First-principles data

MgCdSc$_{3}$Ag [I4/mmm, tetragonal] by OFR2 → formation energy -0.22 eV per atom
AgCuGa$_{2}$Se$_{4}$ [Amm2, orthorhombic] by hybrid DFT (HSE06) → formation energy -0.57 eV per atom
CaAuAs [P6$_{3}$mc, hexagonal] by PET-OMAD-S (machine-learned potential) → formation energy -0.88 eV per atom
MnCo4Ru [Amm2] by SevenNet-l3i5 (machine-learned potential) → formation energy 0.08 eV per atom
Au3Ag2In [P-6m2] by DFT (PBEsol) → formation energy 0.01 eV per atom
LaYCu$_{2}$ [Fm$\bar{3}$m, cubic] by DFT (r2SCAN) → formation energy -0.16 eV per atom
CoGeTe [Pbca, orthorhombic] by DFT (r2SCAN) → formation energy -0.13 eV per atom
ScHfCu [I4mm, tetragonal] by DFT (PBEsol) → formation energy -0.10 eV per atom
HfZr$_{2}$Ga$_{2}$ [P4/mbm, tetragonal] by DFT (r2SCAN) → formation energy -0.60 eV per atom
La2Pd3Pt9Sb2 [I4/mmm] by DFT (r2SCAN) → formation energy -0.56 eV per atom
InGa2AlO6 [R-3] by hybrid DFT (HSE06) → formation energy -2.07 eV per atom
Ge$_{5}$Si [P31m, trigonal] by DFT (LDA) (remark: doubtful: it includes the strain energy of another functional's geometry) → formation energy 0.02 eV per atom
Sc3RuGa2AlZn2 [Amm2] by SG4 → formation energy -0.51 eV per atom
V5Cr4Zn [P4/mmm] by hybrid DFT (HSE06) (remark: doubtful: it includes the strain energy of another functional's geometry) → formation energy 0.34 eV per atom
PdCu8 [I4/mmm] by DFT (PBEsol) → formation energy -0.04 eV per atom
In3Ag5 [Amm2] by DFT (PBEsol) → formation energy -0.05 eV per atom
Na$_{4}$MoN$_{2}$SO [P1, triclinic] by DFT (PBEsol) → formation energy -0.92 eV per atom
AgSnSb [Pbca, orthorhombic] by DFT (r2SCAN) (remark: doubtful: it includes the strain energy of another functional's geometry) → formation energy 0.13 eV per atom
NbNO [C2/m, monoclinic] by WC (remark: doubtful: it includes the strain energy of another functional's geometry) → formation energy -1.81 eV per atom
ordered Mg$_{0.5}$Zn$_{0.25}$Hg$_{0.25}$Se [Cm, monoclinic] by MACE-MPA-0 (machine-learned potential) → formation energy -0.85 eV per atom
La$_{4}$PdPt$_{3}$Si$_{4}$ [C2, monoclinic] by MACE-MPA-0 (machine-learned potential) → formation energy -1.10 eV per atom
Ca2Pd2Au3 [C2/m] by hybrid DFT (HSE06) (remark: doubtful: it includes the strain energy of another functional's geometry) → formation energy -0.69 eV per atom
Co$_{2}$Pt$_{5}$Ni$_{3}$ [C2/m, monoclinic] by SOGGA (remark: doubtful: it includes the strain energy of another functional's geometry) → formation energy -0.09 eV per atom
cadmium orthostannate [Pbam, orthorhombic] by DFT (LDA) (remark: doubtful: it includes the strain energy of another functional's geometry) → formation energy -1.61 eV per atom
ScAg$_{3}$Zn$_{2}$ [P6$_{3}$/mmc, hexagonal] by DFT (r2SCAN) → formation energy -0.16 eV per atom
Ba$_{2}$ZnBi$_{2}$ [Cmc2$_{1}$, orthorhombic] by DFT (r2SCAN) (remark: doubtful: it includes the strain energy of another functional's geometry) → formation energy -0.87 eV per atom
Sc$_{4}$FeAl$_{3}$ [P4/mmm, tetragonal] by DFT (r2SCAN) (remark: doubtful: it includes the strain energy of another functional's geometry) → formation energy -0.37 eV per atom
MgCd2HgTe4 [R3m] by PET-OMat-S (machine-learned potential) → formation energy -0.49 eV per atom
Ti3Pt3Ge2Si [Imm2] by WC (remark: doubtful: it includes the strain energy of another functional's geometry) → formation energy -0.90 eV per atom
PtNb$_{2}$Te$_{6}$ [C2/m, monoclinic], two-dimensional structure, 1-layer-thick film by BEEF-vdW (remark: doubtful: it includes the strain energy of another functional's geometry) → formation energy -0.31 eV per atom
Y$_{2}$RuFe$_{3}$ [P6$_{3}$/mmc, hexagonal] by DFT (PBEsol) → formation energy -0.13 eV per atom
AuAlS$_{2}$ [C2/c, monoclinic] by PET-MAD-S 1.6 (machine-learned potential) → formation energy -0.84 eV per atom